Computed values

formula  symmetry  theory  E_f [eV/atom]
KTcH2F8  P-1  r²SCAN+rVV10  -2.28
Ca5Ag2Au  I4/mcm, No. 140  r²SCAN  -0.40
Na3Li2PuO6  C2/m  r²SCAN+U  -2.22
HfCoRhCu  Pmmm, No. 47  r²SCAN  -0.40
CoRuRh2Ir4  P2/m, No. 10  r²SCAN  0.01
V6O7F5  P1, No. 1  r²SCAN+U  -2.76
Na2Au2Si  C2/c, No. 15  r²SCAN  -0.31
PtCOI2  C2/c  r²SCAN+rVV10  -0.41
Sc8MgZr2  C2/m, No. 12  r²SCAN  0.04
monoclinic Na2Co2TeO6  -  r²SCAN+U  -1.55
KCuSbBr6  C2, No. 5  r²SCAN+U+rVV10  -0.84
YPtAl5  P4/mmm, No. 123  r²SCAN  -0.67